Calculated properties

Formula  Symmetry  System  Theory  Result
SiGe3C  Imm2, #44  -  r²SCAN  density of states within about 0.2 eV of the Fermi level 0.030 states/eV per atom
FeCoNi3  R3m  -  PBEsol  density of states within about 0.2 eV of the Fermi level 1.041 states/eV per atom; spin polarisation near the Fermi level -64.06 %; largest spin moment on one atom 2.415 μB
In2S  Fmm2, #42  -  rSCAN  density of states within about 0.2 eV of the Fermi level 0.227 states/eV per atom; mean Fermi velocity 6.892 10⁵ m/s
Hf3SnC4  Pm  on the lattice of Ge3SnC4  HSE06  density of states within about 0.2 eV of the Fermi level 0.302 states/eV per atom
Al3Au2IrHf3  P-62m, #189  at 12 GPa  PBEsol  density of states within about 0.2 eV of the Fermi level 0.451 states/eV per atom
Pd6FeHf  P4/mmm, #123  -2.4% biaxial strain in the (001) plane, other dimensions held  HSE06  density of states within about 0.2 eV of the Fermi level 0.203 states/eV per atom; spin polarisation near the Fermi level -3.13 %; largest spin moment on one atom 3.873 μB
NiPdScMg  F-43m, #216  -  LDA  density of states within about 0.2 eV of the Fermi level 0.624 states/eV per atom; mean Fermi velocity 5.544 10⁵ m/s
NiPt2Ru3  C2/m, #12  -  WC  density of states within about 0.2 eV of the Fermi level 1.236 states/eV per atom